DFT results

Compound; Symmetry; Case; Method; Remark; Result
Cd3HgS3Se; No. 160; Ga replacing Hg (Ga_Hg), substitution level 1/4; r²SCAN; -; "lattice parameter along the a axis 4.213 Å; c-axis lattice parameter 41.08 Å; mean dopant–neighbour distance over the 4 closest atoms 2.377 Å; volume change per atom -0.587 %"
antiperovskite Sr3SnO; Pm-3m; As substituting for Sn, 1 in 7; r²SCAN; -; "lattice parameter along the a axis 5.125 Å; mean dopant–neighbour distance over the 12 closest atoms 3.622 Å; volume change per atom -1.220 %"
NiC4N6; No. 136; B replacing C (B_C), substitution level 1/16; r²SCAN; -; "lattice parameter along the a axis 6.647 Å; c-axis lattice parameter 7.307 Å; mean dopant–neighbour distance over the 2 closest atoms 1.328 Å; volume change per atom -0.026 %"
Ta-Cr compound TaCr2; No. 227; Sc replacing Ta (Sc_Ta), substitution level 1/8; r²SCAN; -; "lattice parameter along the a axis 6.908 Å; mean dopant–neighbour distance over the 16 closest atoms 2.902 Å; volume change per atom 0.639 %"
Rb2TeO4; No. 139; -; r²SCAN; -; "lattice parameter along the a axis 4.008 Å; c-axis lattice parameter 14.07 Å"
Sn2SiGe2; C2/m; -; r²SCAN; -; "lattice parameter along the a axis 6.696 Å; unit cell dimension b 3.840 Å; c-axis lattice parameter 8.874 Å; theoretical density 6.182 g/cm³; average nearest-neighbor distance 2.721 Å; lattice parameter β (conventional cell) 104.8 °"
Mg3Y3PtSi2 (magnesium yttrium platinum silicide); No. 157; As replacing Si (As_Si), substitution level 1/12; r²SCAN; -; "lattice parameter along the a axis 7.244 Å; c-axis lattice parameter 4.233 Å; mean dopant–neighbour distance over the 9 closest atoms 2.992 Å; volume change per atom 0.019 %"
Ti-Rh-Pd compound Ti5Rh4Pd; No. 123; -; r²SCAN; -; "lattice parameter along the a axis 2.942 Å; c-axis lattice parameter 17.21 Å; theoretical density 8.441 g/cm³; average nearest-neighbor distance 2.676 Å; minimum interatomic distance 2.634 Å"
BaSrO2 (barium strontium oxide); No. 187; -; r²SCAN; -; "lattice parameter along the a axis 3.667 Å; c-axis lattice parameter 6.433 Å; theoretical density 5.696 g/cm³; average nearest-neighbor distance 2.637 Å; average distance from Sr to its 6 nearest neighbors 2.614 Å"
Cr-Au compound Cr3Au5; No. 65; Ti replacing Cr (Ti_Cr) (next to 8 Au and 4 Cr), substitution level 1/12; r²SCAN; "not the ground state; doubtful"; "lattice parameter along the a axis 7.537 Å; unit cell dimension b 8.473 Å; c-axis lattice parameter 4.265 Å; mean dopant–neighbour distance over the 12 closest atoms 2.873 Å; volume change per atom -0.233 %"
wurtzite-derived BeSiN2; -; Mn replacing Si (Mn_Si), substitution level 1/8; HSE06; -; "lattice parameter along the a axis 5.020 Å; unit cell dimension b 5.736 Å; c-axis lattice parameter 4.654 Å; mean dopant–neighbour distance over the 4 closest atoms 1.843 Å; volume change per atom 1.141 %"
YZrN2; R-3m; -; r²SCAN; -; "lattice parameter along the a axis 3.324 Å; c-axis lattice parameter 16.48 Å; theoretical density 6.572 g/cm³; average nearest-neighbor distance 2.332 Å; minimum interatomic distance 2.302 Å"
Cu2HgSiS4; No. 31; Ca replacing Cu (Ca_Cu), substitution level 1/8; r²SCAN; -; "lattice parameter along the a axis 7.809 Å; unit cell dimension b 6.528 Å; c-axis lattice parameter 6.314 Å; mean dopant–neighbour distance over the 4 closest atoms 2.667 Å; volume change per atom 4.694 %"
Mo-Cr compound Mo4Cr5; No. 139; -; r²SCAN; -; "lattice parameter along the a axis 8.958 Å; c-axis lattice parameter 2.999 Å"
Zr4CoPd; P4/mcc; -; r²SCAN; -; "lattice parameter along the a axis 6.492 Å; c-axis lattice parameter 5.471 Å"
ReOCl4; I4; N substituting for O, 1 in 5; r2SCAN+rVV10; -; "lattice parameter along the a axis 8.366 Å; c-axis lattice parameter 3.942 Å; average distance from the dopant site to its nearest neighbor 1.665 Å; volume change per atom -0.508 %"
Ba2Au4Sn3Sb (barium gold tin antimonide); No. 21; Ag replacing Au (Ag_Au) (site 1 of 3), substitution level 1/12; PBEsol; -; "lattice parameter along the a axis 6.770 Å; unit cell dimension b 6.796 Å; c-axis lattice parameter 11.18 Å; mean dopant–neighbour distance over the 4 closest atoms 2.802 Å; volume change per atom 0.032 %"
Fe-Pt-Cu compound FePtCu2; No. 119; -; r²SCAN; -; "lattice parameter along the a axis 3.762 Å; c-axis lattice parameter 7.227 Å"
Cr-Mn-Al compound CrMnAl; No. 107; -; r²SCAN; -; "lattice parameter along the a axis 2.843 Å; c-axis lattice parameter 8.738 Å"
LaRh6Se8 (lanthanum rhodium selenide); No. 148; -; r²SCAN; -; "lattice parameter along the a axis 9.405 Å; c-axis lattice parameter 11.76 Å"
Cu2ZnIn2S5 (copper zinc indium sulfide); No. 1; Tl replacing In (Tl_In) (site 1 of 2), substitution level 1/8; r²SCAN; -; "lattice parameter along the a axis 3.917 Å; unit cell dimension b 5.486 Å; c-axis lattice parameter 10.34 Å; mean dopant–neighbour distance over the 4 closest atoms 2.574 Å; volume change per atom 0.522 %"
Lu-Cu-In compound LuCuIn; No. 157; Zr replacing Lu (Zr_Lu), substitution level 1/9; r²SCAN; -; "lattice parameter along the a axis 7.383 Å; c-axis lattice parameter 3.739 Å; mean dopant–neighbour distance over the 11 closest atoms 3.024 Å; volume change per atom -0.926 %"
CaRuIrSi2 (calcium ruthenium iridium silicide); No. 119; -; r²SCAN; -; "lattice parameter along the a axis 4.143 Å; c-axis lattice parameter 9.777 Å; theoretical density 7.710 g/cm³; average nearest-neighbor distance 2.538 Å; minimum interatomic distance 2.372 Å"
Mg-W-Rh compound Mg3WRh4; No. 139; -; r²SCAN; -; "lattice parameter along the a axis 4.357 Å; c-axis lattice parameter 12.40 Å; theoretical density 9.430 g/cm³; average nearest-neighbor distance 2.649 Å; minimum interatomic distance 2.634 Å"
Zr3Ti3Ge2P; No. 189; W replacing Ti (W_Ti), substitution level 1/9; r²SCAN; -; "lattice parameter along the a axis 6.971 Å; c-axis lattice parameter 3.731 Å; mean dopant–neighbour distance over the 12 closest atoms 2.888 Å; volume change per atom -0.462 %"
MgCdZnO3 (magnesium cadmium zinc oxide); No. 115; -; r²SCAN; -; "lattice parameter along the a axis 3.327 Å; c-axis lattice parameter 14.26 Å"
K-Au-Sn compound K3AuSn4; No. 59; Sb replacing Sn (Sb_Sn) (site 2 of 2), substitution level 1/16; r²SCAN; -; "lattice parameter along the a axis 6.950 Å; unit cell dimension b 12.67 Å; c-axis lattice parameter 6.557 Å; mean dopant–neighbour distance over the 4 closest atoms 2.989 Å; volume change per atom -0.818 %"
MnCrAlO4; Imma; -; r²SCAN; -; "lattice parameter along the a axis 5.779 Å; unit cell dimension b 5.957 Å; c-axis lattice parameter 8.304 Å"
MgPd9Zn2; P4/mmm; Hg substituting for Zn, 1 in 8; r²SCAN; -; "lattice parameter along the a axis 3.906 Å; c-axis lattice parameter 11.71 Å; mean dopant–neighbour distance over the 12 closest atoms 2.808 Å; volume change per atom 0.949 %"
Co-Cu-Al compound CoCu2Al2; No. 160; In replacing Al (In_Al) (next to 9 Al and 3 Co), substitution level 1/14; r²SCAN; -; "lattice parameter along the a axis 2.706 Å; c-axis lattice parameter 31.02 Å; mean dopant–neighbour distance over the 12 closest atoms 2.757 Å; volume change per atom 2.077 %"
Cd5HgTe6 (cadmium mercury telluride); No. 1; Sb replacing Te (Sb_Te) (site 3 of 3), substitution level 1/18; r²SCAN; -; "lattice parameter along the a axis 6.543 Å; unit cell dimension b 8.014 Å; c-axis lattice parameter 9.275 Å; mean dopant–neighbour distance over the 4 closest atoms 2.755 Å; volume change per atom -0.276 %"
Ca2Pt3AlSi4 (calcium platinum aluminum silicide); No. 21; -; r²SCAN; -; "lattice parameter along the a axis 5.796 Å; unit cell dimension b 5.822 Å; c-axis lattice parameter 10.36 Å"